1. tetragonal ScSiTi in P4/nmm, #129, point defect Ta(Ti), on 1 of 8 sublattice sites: OFR2 DOS within ~0.4 eV of EF 0.812 states/eV per atom
2. InGa6AlN8 in F-43m, neutral Cu interstitial, 32-atom cell: DD-r2SCANH (remark: doubtful) net spin magnetic moment per cell 0.500 Bohr magnetons, largest atomic spin magnetic moment 0.025 Bohr magnetons
3. Fe4Pd5 in I4/mmm: HSE06 DOS within ~0.4 eV of EF 0.377 states/eV per atom, spin polarization around the Fermi energy -44.31 %, largest atomic spin magnetic moment 3.555 Bohr magnetons
4. MgSn4ZnO6, neutral Mg-on-Sn antisite (site 3 of 4) in a sheet, 36-atom cell: r2SCAN+D3(BJ) (remark: doubtful) CBM depth below vacuum 2.6 eV
5. rhombohedral Cl6K2NaSb in R3, #146, neutral point defect Sb(Cl) (site 1 of 2), 30 atoms per supercell, pure elements as reference: PBEsol defect formation energy 3.4 eV
6. Ag4Au, (110)-oriented film, approx. thickness: 9 Å, orientation: {210} (parent cubic basis): BEEF-vdW vacuum work function 4.3 eV
7. trigonal Ba3Bi2FeO9 in P-3m1, #164: PBEsol DOS within ~0.4 eV of EF 0.191 states/eV per atom, spin polarization around the Fermi energy -43.96 %, largest atomic spin magnetic moment 2.649 Bohr magnetons
8. tetragonal IrNbTa2 in P42/mmc, #131: PBEsol DOS within ~0.4 eV of EF 0.638 states/eV per atom
9. rhombohedral NOY2 in R-3m, #166: LDA DOS within ~0.4 eV of EF 0.246 states/eV per atom
10. orthorhombic HgTe3Zn2 in Imm2, #44, (010) surface plane, 6.6-Å-thick slab: PBEsol CBM depth below vacuum 3.8 eV
11. γ′-trinickel aluminide: PBEsol volume 11 Å^3/atom
12. As2S5 in C2/c: r2SCAN+D3(BJ) lattice parameter a 14.23 Å, cell parameter along the b axis 8.630 Å, unit cell dimension c 6.196 Å, β angle of the conventional unit cell 112.0 degrees
13. orthorhombic AgAuCu4Ga2Te8 in Imm2, #44: HISS volume 27 Å^3/atom
14. hexagonal CaInMg in P-62m, #189, (10-10) surface plane, 20.7-Å-thick slab: PBEsol vacuum work function 3.2 eV
15. tetragonal Br2Cl4GeRb2 in I4/mmm, #139, point defect Te(Cl), on 1 of 16 sublattice sites: DD-r2SCANH computed width of the largest electronic gap close to EF 2.860 eV, computed energy separation between the highest filled and lowest empty states 2.860 eV, net spin magnetic moment per cell 1 Bohr magnetons, largest atomic spin magnetic moment 0.633 Bohr magnetons
16. TiV2C2 in R-3m: MACE-MPA-0 (machine-learned potential) wavenumber of the lowest-lying optical phonon at the Brillouin zone centre (negative if imaginary) 172.1 1/cm
17. AuGaS2 in R-3m, As substituting for S, 1 in 14: AM05 computed width of the largest electronic gap close to EF 0.446 eV, computed energy separation between the highest filled and lowest empty states 0.000 eV
18. hexagonal AlHfNiPd in P-6m2, #187, (11-20) surface plane, 8.3-Å-thick slab: r2SCAN mean distance to the closest neighbouring atom 2.501 Å, film thickness t from the outermost nuclear positions 6.314 Å, min. internuclear distance 2.379 Å
19. CaLa3Se4 in Pm-3m, neutral Ca vacancy, 32-atom cell, from the pure elements: r2SCAN defect formation energy 1.3 eV
20. monoclinic Bi3SbY4 in P2/c, #13: optB86b-vdW (remark: doubtful) DOS within ~0.4 eV of EF 0.153 states/eV per atom
21. orthorhombic Ge5Si7 in Pmm2, #25, point defect Co(Si) (site 3 of 7), on 1 of 28 sublattice sites: HSE06 net spin magnetic moment per cell 1 Bohr magnetons, largest atomic spin magnetic moment 2.012 Bohr magnetons
22. hexagonal AuCaSb in P63mc, #186: SG4 computed bandgap energy 0.0 eV
23. NaMoF6 in Fm-3m, (001) surface, 8.4 Å film: r2SCAN mean distance to the closest neighbouring atom 1.926 Å, film thickness t from the outermost nuclear positions 8.069 Å, min. internuclear distance 1.820 Å
24. hexagonal PtSmSn in P-62m, #189: HSE06 DOS within ~0.4 eV of EF 0.573 states/eV per atom, spin polarization around the Fermi energy 57.54 %, largest atomic spin magnetic moment 5.221 Bohr magnetons